Calculated properties

Within PBE, Lu2TaNbO8 (P2) (under biaxial strain of -2.4% in the (010) plane) (remark: doubtful) is found to have a harmonic average of the effective mass of holes over crystal directions of 2.018 m0 and an E_strain of 14.71 meV/atom. Hf5ZrN6 (P-62m) was studied in WC, where its calculated E_g equals 0.00 eV. LuAlTa2O8 (P2) was studied in revPBE, where its harmonic average of the effective mass of holes over crystal directions equals 1.918 m0. Fe2SSe (P-6m2) was studied in PBE, where its E_f equals -0.12 eV atom⁻¹. GeSi7C8 (R3m) (uniaxially strained by -2% along [0001]) was studied in PBE, where its harmonic average of the effective mass of holes over crystal directions equals 0.582 m0, its E_strain equals 7.027 meV/atom and its uniaxial stress (tension positive) equals -10.52 GPa. Within SevenNet-l3i5+D3(BJ) (machine-learned potential), HfZrGe2O8 (I-4) is found to have an E_f of -2.64 eV atom⁻¹. Within PBE, Cr6InP4 (P-6m2) is found to have a volume of 12.8 Å3/atom. Within HSE06@PBE, Ge2SeTe (Cm) is found to have a calculated E_g of 0.63 eV. Within PET-OMAD-S (machine-learned potential), Ti2GeSi3 (C222) (uniaxially strained by +1.5% along [001]) is found to have a volume of 14.3 Å3/atom. Within PBE, a free-standing 2D crystal of Ge2SbAlS5 (strained -0.8% along both in-plane axes) (remark: doubtful) is found to have an electron affinity of 4.11 eV. Within r²SCAN, Rb2TeBrF6 (Fm-3m) is found to have a volume of 23.9 Å3/atom. Within PBE, GaVC2 (P3m1) is found to have an average DOS within approximately ±0.2 eV of the Fermi level of 0.278 states/eV per atom. Within PBEsol, SrCuP (P63/mmc) is found to have a calculated E_g of 0.00 eV. YbZrWO6 (P4mm) was studied in PBEsol (remark: doubtful; 4f levels left out), where its calculated E_g equals 0.26 eV. Within PBEsol, Al2NP (P3m1) is found to have a softest optical mode frequency at q = 0 (negative if unstable) of 145.6 cm⁻¹. Within PBE+D3(BJ), Sn2Pt2S7Se (P3m1) is found to have an a-axis length of 3.634 Å, a lattice parameter c of 21.38 Å, a crystallographic density D_x of 6.322 g/cc, a mean nearest-neighbour distance of 2.498 Å, a shortest Sn–X distance (X in the first shell) of 2.573 Å and a longest Sn bond length in the first coordination shell of 2.672 Å. Au3Ag2In2Sb3 (Pm) was studied in SCAN (remark: doubtful: it includes the strain energy of another functional's geometry), where its E_f equals -0.02 eV atom⁻¹. Within r²SCAN, Ru4SbP (P4mm) (in the unit cell of Ru4AsP) is found to have a mean nearest-neighbour distance of 2.306 Å and an average distance from the Sb site to its 9 nearest neighbors of 2.638 Å. Li2TiWO6 (R3) was studied in vdW-DF-cx, where its harmonic average of the effective mass of holes over crystal directions equals 1.862 m0. In2GaSb2P (Cm) was studied in TPSS (remark: doubtful: it includes the strain energy of another functional's geometry), where its E_f equals -0.12 eV atom⁻¹. HfMoNi (Imma) was studied in PBE, where its average DOS within approximately ±0.2 eV of the Fermi level equals 1.098 states/eV per atom. Within PBEsol, BC2N (P222_1) (uniaxially strained by +1% along [001]) is found to have a static ε_r of 6.7. CdHgZn2S4 (Cm) (-2% biaxial strain in the (100) plane) was studied in AM05, where its average electron effective mass equals 0.12 m0. trigonal Se (P3121) (+1% biaxial strain in the (0001) plane) was studied in r²SCAN+D3(BJ), where its softest optical mode frequency at q = 0 (negative if unstable) equals 103.6 cm⁻¹. Pb2HfTiS6 (Pmm2) (at 6 gigapascals) was studied in PBE (remark: doubtful), where its average electron effective mass equals 0.40 m0. Within PBE, NiBN2 (P-6m2) (remark: doubtful: it includes the strain energy of another functional's geometry) is found to have an E_f of 0.38 eV atom⁻¹. Within PBEsol, Ge3Si5 (Cm) (uniaxially strained by -1.5% along [100]) is found to have a longest Si bond length in the first coordination shell of 2.382 Å and an avg. transverse strain ε_T of 0.281 %. Within PBEsol, Mg4CuGaO6 (P2/m) is found to have an a-axis length of 5.212 Å, a cell parameter along the b axis of 3.033 Å, a lattice parameter c of 7.306 Å, a crystallographic density D_x of 4.710 g/cc, a mean nearest-neighbour distance of 2.002 Å and a ∠(a, c) of the conventional cell of 94.76 deg. Bi2RuFeO6 (R3) (under biaxial strain of -2% in the (0001) plane) was studied in PBEsol (remark: doubtful: the average over energy may be far from the value at the Fermi level itself, and can even change the other way), where its average DOS within approximately ±0.2 eV of the Fermi level equals 0.667 states/eV per atom. hexagonal close-packed Li ((11-20) in-plane biaxial strain of +3.6%, no out-of-plane cell relaxation) was studied in optB88-vdW, where its average DOS within approximately ±0.2 eV of the Fermi level equals 0.495 states/eV per atom, its ⟨v_F⟩ equals 8.045 10⁵ m/s, its E_strain equals 5.278 meV/atom and its average in-plane stress (tensile positive) equals 1.105 GPa. Within GW (G0W0@PBE), WMoS3Se (P3m1) (+2.4% biaxial strain in the (0001) plane, other dimensions held) is found to have a calculated E_g of 1.03 eV. Within PBEsol, YNbO4 (P-4m2) (at 10 gigapascals) is found to have a harmonic average of the effective mass of holes over crystal directions of 1.295 m0.